Simulation summary

revPBE0+SOC run on Ga₂PSb [R3m, No. 160], -1.2% biaxial strain in the (0001) plane finished: calculated energy gap = 0.72 eV
DFT (r2SCAN) run on BaSrMgIn [F4̄3m, No. 216] finished: calculated energy gap = 0.00 eV
hybrid DFT (HSE06) run on AgSbSn₂ [P4/mmm, No. 123] finished: calculated energy gap = 0.00 eV
LDA+U run on AuIrO₂ [P6₃/mmc, No. 194] finished: calculated energy gap = 0.65 eV
hybrid DFT (HSE06) run on WGe₂ [I4/mmm, No. 139], +0.5% uniaxial strain along [110] finished: calculated energy gap = 0.00 eV
GW (G0W0 from HSE06) run on W₂CrSe₄Te₂ [P3m1, No. 156], -3.6% uniaxial strain along [0001] (remark: not the ground state; doubtful: the differences between the cells may be largely numerical noise or rounding) finished: calculated energy gap = 0.96 eV
DFT (r2SCAN) run on beta-NaS [P63/mmc] finished: calculated energy gap = 1.60 eV
TM run on Ba₂ZrNbO₆ [Fm3̄m, No. 225], at 6 GPa finished: calculated energy gap = 0.00 eV
HISS+SOC run on Ta₂W₂Nb [I4mm, No. 107] finished: calculated energy gap = 0.00 eV
vdW-DF-C09 run on ZnSiS₃ [R3̄, No. 148] finished: calculated energy gap = 1.13 eV
HISS run on Mg₂GeO₄ [Imma, No. 74] finished: calculated energy gap = 6.24 eV; vs observed: Mg2GeO4 (spinel, Fd-3m): optical gap 5.1 eV (film, spectroscopic ellipsometry)
hybrid DFT (HSE06) run on Al2In2PAs3 [C2/m], +3.6% biaxial strain in the (001) plane finished: calculated energy gap = 0.00 eV
DFT (r2SCAN) run on FePtNi [I4mm, No. 107], +0.8% biaxial strain in the (110) plane finished: calculated energy gap = 0.00 eV
HISS run on BaNiO₃ [P6₃mc, No. 186], -3% uniaxial strain along [11-20] finished: calculated energy gap = 3.53 eV
hybrid DFT (HSE06) run on NbAl₂ [P2/m, No. 10] finished: calculated energy gap = 0.00 eV
rSCAN run on RaAuSeF [P4/nmm, No. 129], -0.5% biaxial strain in the (110) plane finished: calculated energy gap = 0.55 eV
r2SCAN50 run on BeO [I4/m, No. 87], +3% biaxial strain in the (001) plane finished: calculated energy gap = 11.20 eV; vs observed: unstrained BeO (P63mc): band gap 10.6 eV
DD-r2SCANH run on SrHfO₃ [Cmcm, No. 63] finished: calculated energy gap = 5.73 eV; vs observed: SrHfO3 (cubic perovskite, Pm-3m): band gap 6.1 eV
DFT (PBEsol) run on orthorhombic tridymite (SiO₂) [C222₁, No. 20], +1% biaxial strain in the (001) plane finished: calculated energy gap = 5.58 eV; vs observed: unstrained SiO2 (quartz, P3121): band gap 9.0 eV (approximate)
DFT (LDA) run on Mg₂STe [P3m1, No. 156], +1.5% biaxial strain in the (0001) plane finished: calculated energy gap = 1.42 eV
HSE12 run on Ca3GeO5 [P-43m] finished: calculated energy gap = 4.52 eV
DFT (LDA) run on TeCl [C2/m, No. 12] finished: calculated energy gap = 0.44 eV
OFR2 run on CdPtSn₂O₆ [Cmmm, No. 65], at 6 GPa finished: calculated energy gap = 0.00 eV
hybrid DFT (HSE06) run on Hf₂ZrVN₄ [P3m1, No. 156] finished: calculated energy gap = 0.00 eV